Computed values

Formula & System & Theory & Remark & Initial-state O 1s binding-energy shift (relative to its element's mean in the defect-free film) [eV] & Initial-state O 1s binding-energy shift (relative to the same atom without the defect) [eV] \\
\hline
amorphous InGaZnO4 of low density (5.53 g/cm³) & O atom (bonded to 1 In, 1 Ga and 2 Zn; 3.22 Å from the defect) at an O vacancy (charge 0; the missing O was bonded to 2 In and 1 Ga; nearest metals In at 1.5 Å, In at 2.0 Å, Ga at 2.9 Å, Ga at 3.2 Å and In at 3.2 Å) & r2SCAN & not checked against measurements; a learned potential made the glass; with the core hole its sign may differ & 0.51 & 0.01 \\
a-InGaZnO (In:Ga:Zn = 1:2:1) & O atom (bonded to 2 In and 2 Ga; to 1 In and 2 Ga without the defect; 3.10 Å from the defect) at an O vacancy holding one H (charge +1; as H on metal; the missing O was bonded to 1 In and 2 Ga; nearest metals Ga at 1.9 Å, In at 2.0 Å, Ga at 2.9 Å, In at 3.1 Å and Zn at 3.3 Å) & r2SCAN & not checked against measurements; a learned potential made the glass; includes a lasting rearrangement of the glass; without the cell's charged background, about 0.2 eV higher per unit of positive charge; with the core hole its sign may differ & 0.58 & 0.36 \\
amorphous In2O3 & O atom (bonded to 3 In; to 4 In without the defect; 2.72 Å from the defect) at interstitial H (charge -1; as a hydroxyl; nearest metals In at 2.6 Å, In at 2.7 Å, In at 2.7 Å, In at 2.8 Å and In at 2.9 Å) & r2SCAN & not checked against measurements; a learned potential made the glass; it may ionize in a larger cell; metals trap two of the electrons, and in HSE06 such forms are almost never as stable as charge +1; without the cell's charged background, about 0.2 eV higher per unit of positive charge; with the core hole its sign may differ & 0.06 & 0.13 \\
a-InGaZnO (In:Ga:Zn = 3:1:1) & O atom (bonded to 3 In and 1 Zn; to 2 In and 1 Zn without the defect; 4.00 Å from the defect) at an O vacancy holding one H (charge -1; as H on metal; the missing O was bonded to 3 In and 1 Ga; nearest metals Ga at 1.7 Å, In at 2.4 Å, In at 2.6 Å, In at 2.9 Å and In at 3.4 Å) & r2SCAN & not checked against measurements; a learned potential made the glass; it may ionize in a larger cell; metals trap two of the electrons, and in HSE06 such forms are almost never as stable as charge +1; includes a lasting rearrangement of the glass; without the cell's charged background, about 0.2 eV higher per unit of positive charge; with the core hole its sign may differ & 0.35 & 0.53 \\
a-InGaZnO (In:Ga:Zn = 2:1:3) & O atom (bonded to 1 In, 1 Ga and 1 Zn; 2.85 Å from the defect) at an O vacancy (charge +2; the missing O was bonded to 1 In, 1 Ga and 2 Zn; nearest metals Zn at 2.1 Å, Zn at 2.1 Å, In at 2.4 Å, Ga at 2.6 Å and In at 3.0 Å) & r2SCAN & not checked against measurements; a learned potential made the glass; without the cell's charged background, about 0.2 eV higher per unit of positive charge; with the core hole its sign may differ & -0.36 & 0.32 \\
a-InGaZnO (In:Ga:Zn = 10:1:1) & O atom (bonded to 3 In; 3.89 Å from the defect) at an O vacancy (charge 0; the missing O was bonded to 3 In; nearest metals In at 1.8 Å, In at 2.3 Å, In at 2.3 Å, In at 3.1 Å and In at 3.6 Å) & r2SCAN & not checked against measurements; a learned potential made the glass; it may ionize in a larger cell; with the core hole its sign may differ & -0.25 & -0.21 \\
a-InGaZnO (In:Ga:Zn = 4:2:3) & O atom (bonded to 2 In and 1 Zn; to 2 In and 2 Zn without the defect; 2.23 Å from the defect) at interstitial H (charge -1; as a hydroxyl; nearest metals Zn at 2.3 Å, Zn at 2.3 Å, Zn at 2.5 Å, In at 2.7 Å and In at 3.1 Å) & r2SCAN & not checked against measurements; a learned potential made the glass; it may ionize in a larger cell; metals trap two of the electrons, and in HSE06 such forms are almost never as stable as charge +1; without the cell's charged background, about 0.2 eV higher per unit of positive charge; with the core hole its sign may differ & -0.83 & -1.18 \\
a-InZnO (In:Zn = 1:3) & O atom (bonded to 1 In and 2 Zn; 3.35 Å from the defect) at an O vacancy (charge 0; the missing O was bonded to 1 In and 3 Zn; nearest metals Zn at 1.7 Å, In at 1.9 Å, Zn at 1.9 Å, Zn at 2.2 Å and Zn at 3.0 Å) & r2SCAN & not checked against measurements; a learned potential made the glass; it may ionize in a larger cell; with the core hole its sign may differ & -0.34 & -0.17 \\
amorphous In-Ga-Zn oxide (In:Ga:Zn = 1:3:2) & O atom (bonded to 2 In and 1 Ga; 3.49 Å from the defect) at interstitial H (charge -1; as a hydroxyl; nearest metals Ga at 2.4 Å, Ga at 2.5 Å, Ga at 2.5 Å, Ga at 2.7 Å and In at 3.3 Å) & r2SCAN & not checked against measurements; a learned potential made the glass; it may ionize in a larger cell; metals trap two of the electrons, and in HSE06 such forms are almost never as stable as charge +1; without the cell's charged background, about 0.2 eV higher per unit of positive charge; with the core hole its sign may differ & -0.41 & 0.23 \\
a-InGaZnO (In:Ga:Zn = 2:1:1) & O atom (bonded to 2 In and 1 Ga; 3.52 Å from the defect) at interstitial H (charge +1; as a hydroxyl; nearest metals Ga at 2.5 Å, In at 2.7 Å, In at 3.0 Å, In at 3.3 Å and Zn at 3.5 Å) & r2SCAN & not checked against measurements; a learned potential made the glass; without the cell's charged background, about 0.2 eV higher per unit of positive charge; with the core hole its sign may differ & 0.03 & 0.04 \\
a-GaZnO (Ga:Zn = 2:1) & O atom (bonded to 2 Ga and 1 Zn; 3.06 Å from the defect) at interstitial H (charge -1; as a hydroxyl; nearest metals Zn at 2.6 Å, Zn at 2.6 Å, Zn at 2.6 Å, Zn at 2.7 Å and Zn at 2.7 Å) & r2SCAN & not checked against measurements; a learned potential made the glass; metals trap two of the electrons, and in HSE06 such forms are almost never as stable as charge +1; includes a lasting rearrangement of the glass; without the cell's charged background, about 0.2 eV higher per unit of positive charge; with the core hole its sign may differ & -0.48 & 0.00 \\
a-InGaZnO (In:Ga:Zn = 1:3:6) & O atom (bonded to 1 Ga and 2 Zn; 3.23 Å from the defect) at an O vacancy holding one H (charge +1; as H on metal; the missing O was bonded to 2 Ga and 2 Zn; nearest metals Ga at 1.9 Å, Zn at 2.1 Å, Zn at 2.5 Å, Ga at 3.0 Å and Zn at 3.1 Å) & r2SCAN & not checked against measurements; a learned potential made the glass; without the cell's charged background, about 0.2 eV higher per unit of positive charge; with the core hole its sign may differ & -0.17 & 0.08 \\